Simulation summary

Task: estimate the r2SCAN result for MgWS4 in P2/c (-1.5% biaxial strain in the (100) plane).
Answer: longest W–X distance (X = first-shell neighbor) 2.557 Å and relative change in the (100) interplanar spacing 1.626 %

Task: estimate the r2SCAN result for W3Ta8Mo in Immm (at 4 GPa).
Answer: longest W–X distance (X = first-shell neighbor) 2.824 Å and volume strain εV -1.630 %

Task: estimate the r²SCAN+D3(BJ) result for Mo2W2Se7S in Cm (-1.5% uniaxial strain along [001]).
Answer: longest W–X distance (X = first-shell neighbor) 2.526 Å and average transverse strain 0.292 %

Q: What does r2SCAN give for W2RuNi in Pmm2?
A: The longest W–X distance (X = first-shell neighbor) is 2.782 Å.

Q: What does r2SCAN give for V4WRu in Cmmm (-1% biaxial strain in the (001) plane)?
A: The longest W–X distance (X = first-shell neighbor) is 2.612 Å and the relative change in the (001) interplanar spacing is 0.905 %.